First-principles data

Within DFT (r2SCAN), LaSc3Ag2 [P4/mmm] is found to have a bare conduction-electron plasma energy E_p of 3.48 eV, a lowest of the three principal unscreened plasma energies of 1.88 eV, a lowest plasmon energy of 11.20 eV, a plasmonic FOM (−Re ε/Im ε) at 633 nm of 0.33, a solar absorptance of an opaque sample of 38 % and a daylight transmission at 10 nm thickness of 30 %.
Pd2Zn [Pnma] was studied in DFT (r2SCAN), where its bare conduction-electron plasma energy E_p equals 4.63 eV, its lowest of the three principal unscreened plasma energies equals 3.85 eV, its plasmonic FOM (−Re ε/Im ε) at 633 nm equals 0.47, its solar absorptance of an opaque sample equals 35 %, its daylight transmission at 10 nm thickness equals 24 % and its hyperbolic spectral bandwidth Δ(ħω) equals 0.00 eV.
hexagonal FeCoPt [P6_3/mmc] was studied in DFT (r2SCAN), where its bare conduction-electron plasma energy E_p equals 5.17 eV, its lowest of the three principal unscreened plasma energies equals 4.58 eV, its lowest plasmon energy equals 13.97 eV, its interband transition threshold equals 0.44 eV, its solar absorptance of an opaque sample equals 38 % and its daylight transmission at 10 nm thickness equals 12 %.
Within DFT (r2SCAN), hexagonal PdGa6Ge2 [P-62m] is found to have a bare conduction-electron plasma energy E_p of 6.10 eV, a lowest of the three principal unscreened plasma energies of 5.67 eV, a lowest plasmon energy of 14.85 eV, a plasmonic FOM (−Re ε/Im ε) at 633 nm of 0.77, a solar absorptance of an opaque sample of 21 % and a daylight transmission at 10 nm thickness of 9 %.
Within DFT (r2SCAN), CaPt2Ga2 [I4/mmm] is found to have a bare conduction-electron plasma energy E_p of 4.73 eV, a lowest of the three principal unscreened plasma energies of 4.22 eV, a lowest plasmon energy of 3.09 eV, a transparency window width above the plasmon energy of 0.00 eV, a plasmonic FOM (−Re ε/Im ε) at 633 nm of 0.50 and a solar absorptance of an opaque sample of 36 %.
Within DFT (r2SCAN), TiVCP [P63mc] is found to have a bare conduction-electron plasma energy E_p of 2.38 eV, a lowest of the three principal unscreened plasma energies of 2.30 eV, a lowest plasmon energy of 21.74 eV, a solar absorptance of an opaque sample of 45 %, a daylight transmission at 10 nm thickness of 24 % and a hyperbolic spectral bandwidth Δ(ħω) of 0.00 eV.
Within DFT (r2SCAN), orthorhombic ZrTi5Ru6 [Immm] is found to have a bare conduction-electron plasma energy E_p of 4.05 eV, a lowest of the three principal unscreened plasma energies of 3.78 eV, a lowest plasmon energy of 10.74 eV, a solar absorptance of an opaque sample of 44 %, a daylight transmission at 10 nm thickness of 11 % and a hyperbolic spectral bandwidth Δ(ħω) of 0.00 eV.
LaZn2Al [Amm2] was studied in DFT (r2SCAN), where its bare conduction-electron plasma energy E_p equals 2.39 eV, its lowest of the three principal unscreened plasma energies equals 2.26 eV, its lowest plasmon energy equals 12.82 eV, its plasmonic FOM (−Re ε/Im ε) at 633 nm equals 0.04, its solar absorptance of an opaque sample equals 38 % and its daylight transmission at 10 nm thickness equals 15 %.
Mg2Pd3Ga2 [C2/m] was studied in DFT (r2SCAN), where its bare conduction-electron plasma energy E_p equals 5.92 eV, its lowest of the three principal unscreened plasma energies equals 5.73 eV, its lowest plasmon energy equals 13.32 eV, its plasmonic FOM (−Re ε/Im ε) at 633 nm equals 1.0, its solar absorptance of an opaque sample equals 31 % and its daylight transmission at 10 nm thickness equals 36 %.
orthorhombic BaSr2Pd [Cmcm] was studied in r2SCAN+rVV10, where its bare conduction-electron plasma energy E_p equals 1.93 eV, its lowest of the three principal unscreened plasma energies equals 1.83 eV, its lowest plasmon energy equals 5.81 eV, its plasmonic FOM (−Re ε/Im ε) at 633 nm equals 0.65, its solar absorptance of an opaque sample equals 43 % and its daylight transmission at 10 nm thickness equals 48 %.
Within DFT (r2SCAN), trigonal EuAl2Ge2 [P-3m1] is found to have a bare conduction-electron plasma energy E_p of 2.26 eV, a lowest of the three principal unscreened plasma energies of 1.38 eV, a lowest plasmon energy of 14.42 eV, a solar absorptance of an opaque sample of 59 %, a daylight transmission at 10 nm thickness of 32 % and a hyperbolic spectral bandwidth Δ(ħω) of 0.00 eV.
Y12Cu6Al [Im-3] was studied in DFT (r2SCAN), where its bare conduction-electron plasma energy E_p equals 1.54 eV, its lowest plasmon energy equals 12.37 eV, its plasmonic FOM (−Re ε/Im ε) at 633 nm equals 0.16, its solar absorptance of an opaque sample equals 42 %, its daylight transmission at 10 nm thickness equals 30 % and its mean imaginary dielectric constant ε₂ due to interband transitions at wavelengths of 800 to 2500 nm equals 42.
Within DFT (r2SCAN), PtAg3 [R-3m] is found to have a bare conduction-electron plasma energy E_p of 7.35 eV, a lowest of the three principal unscreened plasma energies of 6.11 eV, a plasmonic FOM (−Re ε/Im ε) at 633 nm of 1.5, a solar absorptance of an opaque sample of 24 %, a daylight transmission at 10 nm thickness of 42 % and a hyperbolic spectral bandwidth Δ(ħω) of 0.00 eV.
Within DFT (r2SCAN), rhombohedral Mg4MnNb3N8 [R-3m] is found to have a bare conduction-electron plasma energy E_p of 3.68 eV, a lowest of the three principal unscreened plasma energies of 2.59 eV, a lowest plasmon energy of 1.54 eV, a transparency window width above the plasmon energy of 0.00 eV, a solar absorptance of an opaque sample of 63 % and a daylight transmission at 10 nm thickness of 66 %.
Within DFT (r2SCAN), SrIr [P63/mmc] is found to have a bare conduction-electron plasma energy E_p of 5.36 eV, a lowest of the three principal unscreened plasma energies of 1.60 eV, a lowest plasmon energy of 9.36 eV, an interband transition threshold of 1.02 eV, a solar absorptance of an opaque sample of 55 % and a daylight transmission at 10 nm thickness of 36 %.
Within DFT (r2SCAN), Mg6AuBi2 [P-62m] is found to have a bare conduction-electron plasma energy E_p of 3.20 eV, a lowest of the three principal unscreened plasma energies of 2.10 eV, a lowest plasmon energy of 12.35 eV, a solar absorptance of an opaque sample of 44 %, a daylight transmission at 10 nm thickness of 14 % and a hyperbolic spectral bandwidth Δ(ħω) of 0.19 eV.